[r2SCAN] Li5AlH2F6 (P4_332): magnetization M = 0.0 μB per atom
[r2SCAN] GaAs3O9 (Cc): magnetization M = 0.0 μB per atom
[r2SCAN] Sc3Zr3Ni2 (Amm2) (remark: the magnetic order is undecided): magnetization M = 0.0 μB per atom
[r2SCAN+U] FeVSi2O6 (Pbca): magnetization M = 0.0 μB per atom
[r2SCAN+rVV10] NaLi5Mo2Te3Se4 (P312): magnetization M = 0.0 μB per atom
[r2SCAN] CaMgS2 (R-3m): magnetization M = 0.0 μB per atom
[r2SCAN] Cs3Bi7O9Te3 (P6_3cm): magnetization M = 0.0 μB per atom
[r2SCAN+rVV10] La5InSe4 (I4/m): magnetization M = 0.0 μB per atom
[r2SCAN] TaNb2Sn (P4/nmm): magnetization M = 0.0 μB per atom
[r2SCAN] Ni5Pt3 (Immm): magnetization M = 0.7 μB per atom
[PBEsol] Li3Cu (Fm-3m): magnetization M = 0.0 μB per atom
[r2SCAN] Ti6TlB11 (Cmmm) (remark: the magnetic order is undecided): magnetization M = 0.0 μB per atom
[r2SCAN] Sc6Nb2C7 (Fm-3m): magnetization M = 0.1 μB per atom
[revTPSS] HfGeS (P4/nmm): magnetization M = 0.0 μB per atom
[r2SCAN+D4] YAgThTe4 (P2/m): magnetization M = 0.0 μB per atom
[r2SCAN] ScMn2Co2Ni2Sb3 (I-4m2) (remark: the magnetic order is undecided): magnetization M = 1.0 μB per atom
[r2SCAN] MgCo10Zn4Si5 (P4/mmm): magnetization M = 0.0 μB per atom
[r2SCAN] Ir4Cu (P-3m1): magnetization M = 0.0 μB per atom
[r2SCAN+rVV10] leiteite ZnAs2O4: magnetization M = 0.0 μB per atom
[r2SCAN] Ca2Rh2In (C2/c): magnetization M = 0.0 μB per atom
[r2SCAN] Mn3N (Pmma): magnetization M = 0.0 μB per atom
[r2SCAN] SnTa4O11 (P2/c): magnetization M = 0.0 μB per atom
[r2SCAN] Mg2Pt7Au (P4/mmm): magnetization M = 0.0 μB per atom
[r2SCAN] MgZn2S3 (Cmc2_1): magnetization M = 0.0 μB per atom